Calculations on an In atom (bonded to 6 O; 3.62 Å from the defect) at interstitial H (charge +1; as a hydroxyl; nearest metals Zn at 2.6 Å, Zn at 2.6 Å, In at 2.8 Å, In at 2.9 Å and Ga at 3.2 Å) in amorphous InGaZnO4 of low density (5.24 g/cm³) with r²SCAN (remark: not checked against measurements; a learned potential made the glass; without the cell's charged background, about 0.2 eV higher per unit of positive charge; with the core hole its sign may differ) yield an initial-state In 1s binding energy relative to the average for indium in the defect-free film of -0.70 eV and an In 1s binding energy shift in the initial-state approximation, relative to the same atom without the defect of -0.17 eV.